RuCl4 adsorbed on Ru/Si-terminated CsCl-type RuSi(110) precovered with 6.2 Cl per nm², slab area 0.97 × 10⁻¹⁴ cm² per cell / rev-vdW-DF2 (remark: this method missed its lab check on clean surfaces; the surface itself rearranges; the layer rearranges into a higher form than its reference, and a lower one may exist; an adsorbed state may be short-lived; the search may have missed a lower arrangement of the layer) / energy of adsorption (negative = exothermic) -2.20 eV / ΔE_ads relative to the clean surface (positive = weaker adsorption) 2.15 eV
amorphous InGaZnO_x (In/Ga/Zn molar ratio 2/3/1), In atom (bonded to 5 O; 2.57 Å from the defect) at interstitial H (charge -1; as H on metal; nearest metals In at 1.8 Å, Zn at 1.9 Å, Ga at 2.3 Å, In at 2.6 Å and In at 3.5 Å) / HSE06 on r²SCAN geometries (remark: such values missed their lab check, which had only other elements; a learned potential made the glass; usually not the lowest form at this charge; includes a lasting rearrangement of the glass) / ¹¹⁵In quadrupolar coupling constant C_Q 180 MHz
reconstructed clean β-Si3N4(0001), one impact of a neutral 25 eV H atom, incidence along the surface normal, impact parameter 1.78 Å with respect to N at 0.8 Å depth and 0.46 Å with respect to Si at 1.9 Å depth, surface temperature 0 K, depth counted downward from the top host atom / r²SCAN molecular dynamics (remark: one trajectory, not a mean) / depth of the impinging particle after 0.1 fs of simulation time -1.46 angstrom / depth of the impinging particle after 1 fs of simulation time -0.83 angstrom / depth of the impinging particle after 1.9 fs of simulation time -0.20 angstrom / depth of the impinging particle after 2.9 fs of simulation time 0.43 angstrom / depth of the impinging particle after 3.8 fs of simulation time 1.05 angstrom / depth of the impinging particle after 4.4 fs of simulation time 1.30 angstrom
cluster of 4 magnesium atoms on adsorbate-free CoSi2(111) whose surface is a Si-Co-Si trilayer, most favorable adsorption geometry found, cluster unreacted with the surface / r²SCAN+rVV10 (remark: this method missed its lab check) / per-atom dissociation energy of the supported cluster into isolated adatoms -0.40 eV / single-atom removal energy, referenced to an isolated adatom on the surface -0.75 eV / excess energy per atom relative to the bulk metal -0.99 eV / E_b = (E_slab + n E_atom − E_cluster/slab)/n 2.81 eV / splitting energy into 2-atom + 2-atom adsorbed clusters -0.91 eV
TiRu [Pm-3m, #221], interstitial chlorine (Cl_i), lowest-energy site, Cl coordinated by 2 Ru and 4 Ti, relative to gas-phase Cl2 / r²SCAN+rVV10 on rescaled r²SCAN geometries (remark: not checked against measurements) / heat of solution without zero-point correction 5.00 eV / zero-point-corrected dissolution energy (zero-point term from r²SCAN) 5.06 eV
vitreous Sc2O3, one H2 molecule, energetically preferred site in one glass model, centered 2.07 Å from the nearest atom of the unperturbed network, closest approach H–O at 1.84 Å, guest at rest / r²SCAN+rVV10 (remark: a learned potential made the glass; for the intact gas, which may also react with the glass) / harmonic vibrational frequency of the guest's highest mode with the glass atoms frozen 4010 cm⁻¹ / 2nd highest harmonic vibrational wavenumber of the guest in the rigid glass 1240 cm⁻¹ / ω_harm of the guest (3rd highest mode, fixed host) 800 cm⁻¹ / rigid-host harmonic frequency ω of guest mode 4 (in descending order of frequency) 690 cm⁻¹ / rigid-host harmonic frequency ω of guest mode 5 (in descending order of frequency) 600 cm⁻¹ / rigid-host harmonic frequency ω of guest mode 6 (in descending order of frequency) 560 cm⁻¹
amorphous indium gallium oxide with an atomic In:Ga ratio of 2:1, In atom (bonded to 6 O; 2.85 Å from the defect) at interstitial H (charge +1; as a hydroxyl; nearest metals In at 2.5 Å, Ga at 2.6 Å, In at 2.6 Å, Ga at 2.8 Å and In at 2.8 Å) / LAK on r²SCAN geometries (remark: such values missed their lab check, which had only other elements; a learned potential made the glass; the sign means little, as η is near 1) / ¹¹⁵In quadrupolar coupling constant C_Q -229 MHz
Si2Cl6 adsorbed on hydroxylated m-HfO2(001), 7.6 bridging OH nm⁻², 0.95 intact molecules per nm² / rev-vdW-DF2//r²SCAN+rVV10 (remark: not checked against measurements; partly dissociated, with a bond stretched by over 18%) / adsorption energy, defined as E(adsorbate/surface) − E(surface) − E(free adsorbate) -1.80 eV
amorphous Ga-Zn oxide (Ga:Zn = 1:2), O atom (bonded to 2 Ga and 1 Zn; 3.61 Å from the defect) at an O vacancy holding one H (charge +1; as H on metal; the missing O was bonded to 1 Ga and 3 Zn; nearest metals Ga at 1.8 Å, Zn at 2.3 Å, Zn at 2.4 Å, Zn at 2.5 Å and Zn at 3.6 Å) / LAK on r²SCAN geometries (remark: such values missed their lab check; a learned potential made the glass) / ¹⁷O NMR quadrupolar coupling parameter C_Q 4.26 MHz
tetragonal (P42/nmc) ZrO2 with Ho on 12.5% of the cation sites and compensating vacancies on 3.12% of the O sites, stress-free, one quasi-random Zr28Ho4O62 cell / HSE06 on r²SCAN+rVV10 geometries (remark: not checked against measurements; a more distorted form of the stress-free polar phase is lower; 4f levels left out) / offset of the highest occupied level from that of the polar Pca2_1 phase, aligned at the anions -0.04 eV / lowest unoccupied level relative to that of the polar Pca21 phase, aligned at the anions 0.57 eV
ditungsten carbide [P-31m, #162], calcium diffusing by the vacancy mechanism, occupying the W lattice site, associated with a missing W atom / r²SCAN / Bader charge of Ca in the lowest-energy configuration 1.27 e / μ(Ca) in the lowest-energy state 0 μB / relaxation volume Ω_rel of the lowest-energy state -0.5 Å³ / closest Ca-C contact in the lowest-energy structure 2.53 angstrom / closest Ca-W contact in the lowest-energy structure 2.77 angstrom
thermal ALD of ZrSi2 on Si-terminated ZrSi2(021) (axes c < a < b) from ZrCp2Cl2, then SiH3Cl, doses: 10 Pa for 2 s then 100 Pa for 10 s, with 5 s purges / a mean-field microkinetic model on optB88-vdW//rev-vdW-DF2 (worse than guessing on published processes) (remark: this model missed its lab check; the model has no sink for the precursor's carbon, so any that stays limits growth; no growth of ZrSi2, with solid SiC favoured; that may be false, as this functional puts deposition too far uphill) / net growth per cycle (GPC) of Si at 400 °C 0.00 atoms/nm² / net growth per cycle (GPC) of Zr at 400 °C 0.00 atoms/nm²
MoO2Br2 on NH-precovered Mo(321) (12.6 NH/nm²), slab area 1.11 × 10⁻¹⁴ cm² per cell / RPBE//rev-vdW-DF2 (remark: the same calculation in rev-vdW-DF2 missed its lab check on clean surfaces; it may split as it lands; a ligand has nearly left the adsorbed molecule) / energy of adsorption (negative = exothermic) -1.91 eV
HfSiO4 [I41/amd], vacancy of O next to a vacancy of O, charge +2 / r²SCAN (remark: the vacancy's electrons may be shared out unevenly) / average Bader charge of 4 O atoms 4.0 Å from the defect center -1.48 e / average Bader charge of 2 O atoms 5.4 Å from the defect center -1.44 e
fluorine-doped silicate glass (SiOF) with 7 at% F (Si36F8O68 supercell), reaction Si-O + HBr → Si-Br + H-O of one molecule with one Si-O bond, for one representative 1.62 Å Si–O bond, attacked Si coordinated by 4 O, leaving O by 2 Si, Si–O–Si angle 150° / r²SCAN+rVV10 (remark: barely checked against measurements; the glass is a bond-switching model; probably about 0.2 eV too low, to judge by coupled cluster on molecules) / energy of the activated complex relative to the free gas and the bare glass 1.57 eV / energy barrier relative to the most stable pre-reaction complex at the bond 1.72 eV
amorphous InGaZnO4 of low density (5.53 g/cm³), H atom (neighbours In at 1.82 Å (which has 3 O); nearest O at 2.70 and 2.77 Å) at an O vacancy with one H 2.5 Å away (charge -1; as H on metal; the missing O was bonded to 4 In; the metals nearest to the vacant site are In at 1.9 Å, In at 2.0 Å, In at 2.5 Å, In at 2.7 Å and Ga at 3.6 Å) / HSE06 on r²SCAN geometries (remark: such values missed their lab check, which had only other elements; a learned potential made the glass; metals trap two of the electrons, and in HSE06 such forms are almost never as stable as charge +1; includes a lasting rearrangement of the glass) / ²H C_Q 0.046 MHz / quadrupole asymmetry parameter η 0.07
Ir(111)/Pca2_1-Hf0.5Zr0.5O2(111)/Ir(111) junction in short circuit, 6 cation planes thick, ordered alloy, fcc Ir strained to fit the film, abrupt single-domain model, polarization counted from cubic fluorite, polarized from bottom to top, with one O vacancy just above cation plane 1 from the bottom (by its place in the cubic fluorite), on a site that is fourfold in the bulk, one per 45 Å², neutral cell / LDA on r²SCAN+rVV10 geometries (remark: not checked against measurements; includes a local reversal of the film's polarization) / VFE (uncorrected, relative to O2 at 0 K) 4.07 eV
a 5-atom Mo cluster on bare IrO2(110), unreacted with the surface / GGA-PBEsol (remark: the same calculation in r2SCAN+rVV10 missed its lab check; rests on an intact structure that is metastable against reacting with the surface; the thin slab distorts) / energy of the heaped or upright form relative to the flat-lying form -0.33 eV
gaseous Ti(CF3)4⁻, doublet, anion of: tetrakis(trifluoromethyl)titanium / ωB97X-D3(BJ) / q_Hirshfeld(Ti) 0.38 e / Hirshfeld charge on each trifluoromethyl ligand -0.35 e / Hirshfeld atomic spin population of titanium 0.93 / Hirshfeld spin population on each trifluoromethyl ligand 0.02
rhodium silicide [Pnma, #62], one S atom captured by the Rh monovacancy, S coordinated by 4 Si and 1 Rh / r²SCAN+rVV10 on rescaled r²SCAN geometries (remark: not checked against measurements) / E_b of interstitial S to the vacancy (no ZPE, E_b > 0 for attraction) 3.47 eV / zero-point-corrected vacancy binding energy E_bind of interstitial S (ZPE from r2SCAN, positive when binding is favorable) 3.50 eV
CuBr(110) facet, reaction Cu(hfac)* → Cu vacancy + Cu(hfac)(g) at a top Cu atom (originally bonded to 3 Br), periodic surface cell, 1.78 nm² in area / r²SCAN+rVV10 (remark: not checked against measurements; a state may be metastable; the whole slab distorted, so it may not be the real surface) / desorption energy of the volatile etch product 2.23 eV
wurtzite AlN [P63mc], Ni on Al's site, charge -1, 2 unpaired electrons, no free-carrier scattering, 1e20 defects/cm³, averaged over directions / PBEsol (partly with r²SCAN force constants) + T-matrix and Boltzmann transport (remark: the same calculation in r2SCAN missed its lab check on dopants that give free carriers; the defect's scattering is probably a little low; leaves out scattering by the defect's spin or reorientation; from a small supercell, whose images affect the defect strongly; sensitive to a small gap between the defect's levels) / decrease in the lattice contribution to the thermal conductivity at 300 K 61 % / added lattice thermal resistivity Δ(1/κ_L) at 300 K 5.0 m K/kW
the reaction Hf(CH3O)(MeCp)2(CH3)* → Hf(CH3O)(MeCp)2(CH2)* + H* on Hf/N-terminated HfN(100) / RPBE//rev-vdW-DF2 (remark: the reactant is unbound in this method, so this means little) / activation energy from the adsorbed reactant 1.16 eV
the aqueous half-reaction [Cu(C6H15NO3)(H2O)]²⁺ + e⁻ ⇌ [Cu(C6H15NO3)(H2O)]⁺, ligand, in any protonation state: triethanolamine / PBE0-D3(BJ)/SMD//B3LYP-D4 with 12 explicit outer waters (remark: the method's mean absolute error on like measurements is 0.19 V) / standard-state reduction potential referenced to SHE -0.05 V